Relaxed structures from a DFT study of N on O's site near the interface of amorphous Al2O3 on amorphous In3GaZn2O8

They can include metastable forms and reference structures, such as a clean host or a free molecule. Learned potentials proposed many of the starting structures, and made any amorphous part.

A periodic cell (Al104Ga20In60NO315Zn40, charge -1), relaxed in HSE06:
540
Lattice="11 11 0 -11 11 0 0 0 26.1985" pbc="T T T"
O -3.471 9.461 0.243
O 7.544 9.467 0.245
O 0.322 10.055 0.213
O 0.334 21.065 0.199
In -2.75 3.531 0.374
In -2.752 14.515 0.398
O -5.464 7.183 0.605
O 5.534 7.195 0.627
In 2.582 3.752 0.663
In 2.591 14.745 0.654
Zn -4.097 11.213 0.804
Zn 6.924 11.23 0.778
Zn -7.412 11.342 0.765
Zn 3.591 11.332 0.762
O -1.763 5.176 1.028
Ga -5.257 5.301 1.028
O -1.734 16.149 1.034
In 3.458 7.463 1.09
O 1.297 7.701 1.139
In -1.633 9.072 1.085
O -5.009 14.186 1.135
O 5.992 14.2 1.123
Ga -5.25 16.31 1.052
In 3.469 18.47 1.091
O 1.317 18.714 1.125
In -1.609 20.088 1.076
O 3.877 5.22 1.422
In 0.1 5.992 1.427
O 3.873 16.222 1.41
In 0.118 17.007 1.41
Zn 0.058 2.4 1.615
Zn 0.061 13.411 1.613
O -1.818 2.268 1.697
O -7.727 9.674 1.745
O 3.264 9.669 1.748
O -1.811 13.254 1.722
Zn -9.666 9.718 1.948
O -7.703 13.03 1.93
O 3.308 13.022 1.92
Zn 1.325 9.691 1.962
O 1.041 3.976 2.276
O 1.07 14.96 2.272
O -1.56 7.489 2.43
O -5.145 11.133 2.443
O 5.881 11.126 2.418
O -1.495 18.478 2.392
O -2.136 10.481 2.595
O 8.886 10.484 2.589
O -10.137 11.787 2.586
O 0.878 11.787 2.579
O -4.477 5.659 2.748
Zn -2.533 5.712 2.734
O -4.438 16.674 2.745
Zn -2.496 16.709 2.736
In -5.635 13.135 2.783
In 5.378 13.121 2.76
O -7.072 7.264 3.147
O 3.885 7.264 3.148
Zn 4.116 5.181 3.434
Zn 4.15 16.153 3.409
Zn -2.115 2.703 3.534
Ga -0.655 11.075 3.493
Ga 10.337 11.064 3.546
Ga -8.652 12.524 3.492
Ga 2.367 12.525 3.488
O 0.544 6.492 3.624
In -6.73 9.436 3.583
In 4.251 9.419 3.586
Zn -2.116 13.692 3.56
O 0.612 17.488 3.607
O 0.255 9.428 3.666
O 0.288 20.43 3.652
O 7.174 12.953 3.95
O -1.567 4.488 4.039
O -3.837 12.951 3.966
O -1.525 15.472 4.037
Ga -0.82 7.728 4.142
In 7.271 10.692 4.146
Ga -0.752 18.723 4.105
O -4.848 8.924 4.176
O 6.136 8.927 4.195
In -3.73 10.694 4.181
O -6.25 14.521 4.189
O 4.747 14.483 4.172
In 0.637 4.422 4.33
Zn 2.285 7.091 4.29
O -7.494 11.317 4.309
O 3.542 11.325 4.295
In 0.683 15.423 4.314
Zn 2.352 18.084 4.319
O -0.953 1.487 4.621
In -4.57 6.898 4.574
In 6.474 6.896 4.575
O -0.976 12.435 4.628
O 2.65 5.256 4.837
O 2.709 16.246 4.838
O 1.771 2.571 4.897
O 1.785 13.553 4.907
O -2.477 7.129 5.034
O -2.421 18.148 4.979
O 2.896 8.687 5.235
O -8.013 8.668 5.267
Zn 1.238 20.476 5.404
Zn 1.139 9.472 5.46
O 8.864 10.18 5.565
In -4.681 13.869 5.639
In 6.323 13.88 5.617
O -4.147 4.984 5.676
O -2.214 10.139 5.668
O -4.093 15.987 5.669
O -0.208 8.089 5.934
O -0.122 19.09 5.894
O -4.65 11.462 6.014
Zn 4.371 11.492 6.037
O 6.392 11.496 6.001
In -2.049 4.976 6.086
Zn -6.659 11.468 6.061
In -2 15.94 6.08
In 3.124 3.874 6.223
O 5.147 6.889 6.199
In 3.131 14.871 6.243
O 0.088 4.864 6.302
O -5.749 6.981 6.31
O 0.155 15.867 6.285
In -1.805 12.023 6.522
In 9.155 12.055 6.491
Zn 1.172 1.59 6.557
Zn 1.181 12.58 6.577
O -6.491 13.361 6.593
O 4.536 13.373 6.612
O -2.884 2.952 6.774
O -2.879 13.927 6.757
In -2.076 19.404 6.805
In -2.175 8.373 6.89
O 1.058 10.642 6.949
O -9.805 10.65 6.888
Zn 0.34 6.57 7.113
In 3.869 8.195 7.073
Zn 0.402 17.576 7.083
In -7.065 8.237 7.181
Zn -5.081 5.491 7.337
Zn -5.125 16.457 7.281
O -0.399 2.024 7.52
O -0.399 13.138 7.463
O 4.372 10.222 7.552
O -6.646 10.264 7.631
O -1.628 17.405 7.638
O -1.682 6.411 7.692
O 2.127 2.833 7.77
O 2.156 13.812 7.788
O 1.741 7.754 7.901
O 7.194 8.726 7.885
O 1.813 18.759 7.895
O 4.189 4.686 8.035
In -4.515 10.737 8.036
In 6.471 10.753 8.007
O 4.203 15.713 8.055
O -3.756 8.744 8.185
Ga 0.949 20.467 8.243
Ga 0.878 9.449 8.322
O 8.38 11.533 8.402
O -2.588 11.558 8.432
In -6.981 13.494 8.687
In 4.049 13.514 8.705
O -0.805 20.14 8.791
O -5.011 12.716 8.893
In -3.189 13.764 8.862
In 7.809 13.81 8.883
O -4.16 15.84 8.891
O -4.152 4.853 8.954
O -0.826 9.16 9.032
O 6.001 12.717 8.965
In 0.356 3.013 9.139
O 4.405 7.915 9.116
In 0.376 14.03 9.128
O -6.55 8.015 9.284
Zn -2.34 16.586 9.26
Zn -2.347 5.657 9.366
O -1.552 3.867 9.745
In 6.56 8.007 9.718
O -1.564 14.842 9.749
In 3.981 9.985 9.759
Zn 2.234 7.481 9.852
O -9.164 9.629 9.863
O 1.86 9.609 9.875
In -7.022 10.064 9.875
O 3.392 11.946 9.872
Zn 2.248 18.532 9.857
In 4.784 5.184 10.008
O -7.709 12.018 9.952
In 4.78 16.297 10.008
In -4.344 8.229 10.164
O 6.112 10.015 10.177
O -4.932 10.281 10.238
In -1.62 11.082 10.212
In 9.267 11.104 10.205
O 0.006 12.281 10.275
O -0.107 1.299 10.357
O 1.768 3.762 10.438
O 1.75 14.923 10.384
O -2.511 18.195 10.405
Ga -0.889 19.092 10.357
O 0.529 6.905 10.726
O -2.449 7.184 10.677
Ga -0.815 8.111 10.657
Zn -9.451 11.445 10.667
Zn 1.682 11.484 10.655
O -6.402 14.235 10.671
O 4.557 14.323 10.7
O 0.481 17.959 10.665
Zn -5.009 12.52 10.884
O -2.986 12.67 10.885
O 7.979 12.689 10.893
O 3.204 6.28 11.032
Zn 5.937 12.807 10.976
O 6.002 6.474 11.088
O 3.183 17.366 11.066
O -4.997 6.439 11.222
O -1.195 20.535 11.546
Ga -8.012 13.817 11.568
Ga 2.926 14.043 11.584
O -1.042 9.65 11.732
In 1.399 5.325 11.915
O 3.789 9.378 11.882
In -1.856 14.009 11.942
In 1.313 16.432 11.9
In -1.79 2.918 11.989
O -7.227 9.516 12.044
O 2.161 12.53 12.245
Zn -3.184 17.52 12.21
Zn -3.189 6.227 12.348
In 4.519 7.376 12.293
In -6.479 7.459 12.328
Zn 5.677 10.172 12.276
O -8.874 12.342 12.306
O -0.229 4.063 12.514
O -0.174 14.952 12.493
O -4.625 8.592 12.564
O 5.427 11.99 12.597
O -3.21 4.326 12.694
O -5.637 12.239 12.677
O -3.034 15.637 12.682
O 2.935 4.136 12.841
O 6.276 8.444 12.776
Zn -5.46 10.341 12.78
O 2.839 15.315 12.875
O -0.993 12.383 13.292
Ga -1.085 20.004 13.343
O -0.938 1.402 13.355
Ga -0.355 9.823 13.502
Ga 0.876 12.532 13.539
Ga 0.888 1.434 13.626
In 2.58 9.392 13.595
O -2.307 18.634 13.582
O 0.681 8.276 13.691
In -8.514 9.433 13.672
O 0.618 19.416 13.769
O 3.51 7.524 14.022
O 0.742 16.738 14.009
O 3.431 18.531 14.007
O 0.976 5.624 14.09
O -2.624 6.918 14.075
Al 0.012 4.194 14.243
Ga -5.109 13.071 14.19
O 5.434 14.418 14.181
Al -0.076 15.232 14.219
Al -3.868 3.923 14.277
N 1.134 10.816 14.251
Ga 5.895 12.541 14.274
O -5.335 14.908 14.267
Al -3.515 15.246 14.329
Zn 3.81 4.458 14.428
O -3.291 13.442 14.421
In -3.765 8.551 14.544
O 7.642 13.229 14.496
Zn 3.758 15.25 14.475
In 7.101 8.623 14.65
O -9.613 10.944 14.57
O -4.692 10.406 14.659
O 1.018 2.855 14.763
O -1.654 9.908 14.831
O 6.366 10.585 14.798
O 0.939 13.904 14.764
O 9.409 9.963 14.867
Al 0.706 7.075 14.975
Al 0.702 18.129 14.993
In -1.876 12.11 15.227
O -1.556 15.472 15.179
O -1.403 4.373 15.257
In 9.19 12.103 15.293
O -3.727 16.702 15.413
O -3.915 5.223 15.495
Al -2.181 5.972 15.667
O -7.933 9.354 15.741
O 3.038 9.403 15.717
Al -7.35 7.6 15.844
O 4.045 5.787 15.928
O -0.806 7.225 15.889
O -5.376 7.609 15.912
Al 3.627 7.652 15.873
O -5.751 12.572 15.906
O 3.999 16.71 15.896
O -0.815 18.29 15.929
O 5.621 7.7 15.979
Al -2.054 17.011 16.016
Al 1.692 10.501 16.068
O 5.254 12.496 16.097
O 1.926 6.915 16.224
O 1.911 17.869 16.207
O 3.044 3.543 16.288
Al -1.266 8.89 16.305
Al -9.156 10.52 16.276
Al -4.879 11.044 16.269
O 2.979 14.478 16.328
Al 5.749 5.872 16.421
Al -1.261 20.001 16.356
Al 1.262 2.647 16.548
Al -5.32 5.794 16.459
Al 6.215 11.066 16.487
Al 1.204 13.616 16.548
O -2.961 8.537 16.637
O -0.563 2.09 16.723
Al 2.382 5.223 16.698
O 8.055 8.482 16.657
O -0.644 13.076 16.689
Al 2.355 16.18 16.702
O -3.218 11.453 16.759
O 1.979 12.056 16.802
O 0.258 9.701 16.891
O 7.921 11.363 16.901
O -8.898 12.138 16.876
O 0.289 20.743 16.936
O 0.711 4.354 17.019
Al 4.521 13.828 17.021
Al -6.446 13.869 16.957
O 0.627 15.334 17.02
Al -1.214 3.744 17.166
O -5.271 15.192 17.238
Al -1.241 14.634 17.333
O -5.529 9.835 17.37
O 5.61 15.17 17.397
O -2.151 5.283 17.465
Al -4.494 8.253 17.456
Al 6.518 8.26 17.535
O 5.505 9.817 17.477
O -2.121 16.216 17.605
O 8.048 13.939 17.722
O -2.97 13.926 17.814
O -7.165 7.736 17.857
O 3.839 7.761 17.878
Al -3.722 4.504 18.025
O -4.433 6.423 17.958
O -4.407 17.416 18.001
Al -3.753 15.487 18.134
O -8.416 10.258 18.223
Al -6.928 9.392 18.326
O 2.585 10.266 18.295
Al -3.112 12.264 18.318
Al 4.057 9.408 18.365
Al 7.93 12.334 18.369
O 2.548 5.325 18.455
O -6.788 13.037 18.452
O 4.112 12.989 18.493
O 2.51 16.31 18.45
Al 0.831 9.637 18.625
Al -8.457 12.146 18.705
Al 2.489 12.086 18.699
O 1.392 13.566 18.707
Al 0.824 20.648 18.669
O 1.443 2.604 18.757
Al 2.672 17.971 18.939
Al 1.067 4.409 19.024
Al 2.677 6.982 18.951
O -0.791 3.567 19.074
O 6.449 11.687 19.144
Al 1.062 15.383 19.061
O 1.306 8.029 19.156
O -4.229 8.555 19.226
O -0.861 9.129 19.243
O -4.546 11.633 19.153
O -0.802 14.529 19.153
O 1.3 19.025 19.158
O 6.806 8.552 19.288
O -1.704 11.918 19.338
O -0.87 20.139 19.266
O 0.038 5.804 19.442
O 9.313 11.969 19.403
Al -0.13 1.924 19.461
O 0.747 11.232 19.522
O -10.23 11.25 19.521
Al -0.148 12.876 19.493
O 0.027 16.789 19.455
Al -3.811 6.822 19.66
Al -3.811 17.829 19.728
O -3.52 4.774 19.822
Al -1.585 5.076 19.869
Al -0.366 7.479 19.886
O -3.533 15.777 19.891
Al -1.586 16.074 19.923
Al -0.364 18.477 19.904
O -2.101 6.847 20.012
Al -5.936 12.574 19.966
Al 5.019 12.582 19.983
O -2.096 17.841 20.037
O -6.5 9.394 20.125
O 4.512 9.397 20.156
Al -1.537 10.387 20.231
Al 9.456 10.416 20.246
Al -4.645 10.017 20.257
Al 6.349 10.041 20.275
O -7.671 11.919 20.399
O 3.267 11.919 20.462
O 3.402 17.807 20.535
O 3.41 6.822 20.55
O 1.816 4.346 20.886
O -5.09 6.425 20.86
O 5.906 6.428 20.907
O 1.814 15.318 20.877
O -3.05 10.233 21.034
O 7.943 10.264 21.05
O -5.117 13.87 20.977
O 5.876 13.874 20.967
O 0.431 1.947 21.223
O 0.427 12.932 21.231
Al -6.199 7.8 21.27
Al 4.801 7.813 21.3
Al -4.895 15.671 21.338
Al 6.133 15.672 21.276
Al -10.07 11.236 21.414
Al 0.947 11.219 21.413
O -5.452 11.401 21.372
O 5.537 11.411 21.37
O 2.041 9.833 21.548
O -8.952 9.862 21.533
Al -7.231 10.514 21.462
Al 3.751 10.508 21.482
O -1.194 4.663 21.575
Al 2.912 5.528 21.629
O 0.11 7.473 21.609
O -1.198 15.665 21.612
Al 2.91 16.515 21.619
O 0.113 18.474 21.618
O 10.391 10.45 21.716
O -0.609 10.453 21.709
O -4.87 8.83 21.951
O 6.137 8.835 21.981
Al 1.343 3.133 22.062
Al 1.34 14.117 22.074
O 4.328 4.609 22.225
O 4.324 15.606 22.207
Al -4.519 12.711 22.299
Al 6.482 12.723 22.291
Al 1.658 8.174 22.377
Al 1.668 19.182 22.37
Al 0.064 5.783 22.464
Al 0.067 16.785 22.497
O -7.412 8.288 22.566
O 3.59 8.288 22.591
Al -3.474 9.608 22.622
Al 7.53 9.62 22.636
O -2.861 13.32 22.692
O 8.142 13.323 22.68
O -3.846 4.875 22.809
O 1.838 6.326 22.781
O -3.852 15.873 22.849
O 1.842 17.32 22.772
Al -2.191 4.143 22.948
O -8.277 13.444 23.009
O 2.719 13.447 23.023
Al -2.201 15.132 22.975
O 0.588 4.064 23.31
O -7.051 10.94 23.274
O 3.947 10.939 23.286
O 0.589 15.062 23.317
O -2.056 8.932 23.441
Al -0.576 10.028 23.399
O -10.021 11.445 23.417
O 0.981 11.438 23.419
O -2.05 19.935 23.447
Al -0.571 21.03 23.406
O -4.002 11.106 23.546
Al -6.89 14.418 23.518
Al 4.113 14.425 23.506
O 6.995 11.111 23.551
O -1.239 5.912 23.712
O -5.449 13.397 23.69
O 5.552 13.403 23.681
O -1.234 16.918 23.737
O 0.716 19.832 23.847
O 0.7 8.824 23.856
Al -8.387 11.876 23.858
Al 2.611 11.878 23.867
O -6.032 6.455 24.092
O 4.964 6.455 24.124
Al -4.485 5.777 24.212
Al -6.902 7.919 24.194
Al 4.094 7.921 24.217
Al 8.526 12.536 24.241
Al -4.486 16.783 24.248
Al -5.62 10.815 24.32
Al 5.38 10.818 24.325
Al -2.482 12.521 24.251
Al -1.794 7.407 24.377
Al -1.796 18.414 24.39
O -1.678 3.381 24.587
O -1.199 11.33 24.552
O 9.802 11.338 24.55
O -1.681 14.377 24.601
O -3.488 7.138 24.808
O -5.661 9.114 24.797
O 5.331 9.121 24.822
O -3.488 18.148 24.828
Al 0.063 3.826 24.949
Al 0.06 14.821 24.957
Al 0.505 0.598 25.341
Al 0.501 11.586 25.349
O -7.011 14.388 25.306
O 3.991 14.396 25.296
O 2.78 19.053 25.338
O 2.765 8.05 25.352
O -8.674 11.613 25.535
O 2.32 11.604 25.542
O -4.417 4.645 25.575
Al 0.96 8.408 25.617
O -3.564 12.794 25.643
O 7.439 12.802 25.632
Al -5.34 13.57 25.593
Al 5.664 13.583 25.577
O -4.41 15.655 25.609
Al 0.98 19.416 25.608
O 0.424 2.311 25.85
O -0.797 7.778 25.779
Al -4.5 8.217 25.794
Al 6.498 8.228 25.815
O -5.834 11.753 25.821
O 5.166 11.766 25.819
O -0.779 18.789 25.773
O 0.42 13.303 25.851
O 1.007 4.913 25.974
O 1.013 15.909 25.971
